Within one-shot HSE06 on r²SCAN+rVV10 orbitals and geometries, a free-standing (101) film of 8 cation layers cut from polar orthorhombic (Pca21) HfO2 (polar axis c, with 1 H2O taken up on each face per 36 Å² cell) (remark: not checked against measurements; it may have no barrier to the lower form; sensitive to the arrangement of H; only metastable) is found to have an ionisation energy minus that of the adsorbate-free film (taken from the bulk valence band edge, mean of both sides) of 0.23 eV. Within DD-PBE0, nitrogen substituting for oxygen in amorphous gallium zinc oxide with Ga:Zn = 2:1 (at an O site originally bonded to Ga at 1.85 Å, Ga at 1.90 Å, Ga at 1.90 Å, Fermi level at the conduction band minimum, against ½N2 and ½O2) (remark: a learned potential made the glass; not checked against measurements, and a related check on crystals missed; a single hole may be bound too weakly; one site in one model) is found to have a defect formation energy, q = 0 of 4.46 eV. Within r²SCAN+rVV10, a surface Si atom (bonded to 3 N, and to O of the adsorbate; 2.4 Å below the adsorbate-free surface's top heavy atom) beside reacted CO2 (turned into CH2NO2 (with NH2 from the slab, on Si)) on amorphous Si3N4 surface with 4.3 NH2 and 4.3 NH groups per nm² (coverage 0.86 per nm²) (remark: one small patch, and a learned potential made the glass; the surface is metastable, as it has a lower form; other products may be lower) is found to have a shortest Si-N bond distance of 1.67 Å, a d_max(Si–N) of 1.70 Å and a Si–O bond length to the adsorbate of 1.68 Å. Within PBE0-D3(BJ), gaseous RhI3 is found to have a d(Rh-I), centre to ligand of 2.460 Å, an IAO charge on the central Rh of 0.32 e and a QTAIM atomic charge q(Rh) at the central atom of 0.25 e. HfCl4 adsorbed on a full inhibitor layer of butylphosphonic acid (bound by BuPO3H2 + OH* → PC4H10O3* + H2O; 3.4 per nm²), less one molecule per cell, on amorphous SiO2 with 4.1 OH per nm² (1.45 nm² cell) was studied in ωB97M-V//r²SCAN+rVV10 (remark: not checked against measurements; one patch of a glass that a learned potential made; the slab has a lower form), where its E_ads of the molecule (negative = bound) equals -2.63 eV. gaseous MgCl(OtBu) (name: (tert-butoxo)chloromagnesium) was studied in ωB97X-D3(BJ), where its r(Mg-Cl) equals 2.177 Å, its r(Mg-O) equals 1.753 Å and its Cl–Mg–O valence angle equals 180 deg. An O atom (in C5H3F6O2; bonded to C, and to Si of the surface; accepting an H bond from O) of reacted hexafluoroacetylacetone (enol) (turned into C5H3F6O2 (with H from the slab, on Si)) on hydrogen-passivated Si(111) surface with one H per outermost Si atom (coverage 0.87 per nm²) was studied in r²SCAN on r²SCAN+rVV10 geometries (remark: other products may be lower), where its Bader charge on O in the ground state equals -1.38 e, its final-state partial charge on O from Bader analysis, including the charge of the core hole equals -0.82 e and its Bader electrons gained by the adsorbate upon core-hole creation (overestimates the charge transfer) equals 0.19. Within r²SCAN + T-matrix and Boltzmann transport, Ta at the Ga position in GaInZnO4 (R3m, #160) (ordered model, charge +2, no free-carrier scattering, 1e20 defects/cm³) (remark: this method missed its lab check on dopants that give free carriers; the defect's scattering is probably a little low; the real, disordered material conducts heat much less well) is found to have a 300 K lattice thermal conductivity k_⊥c of 21.4 W/m·K and a c-axis lattice thermal conductivity κ_L at room temperature of 17.0 W/m·K.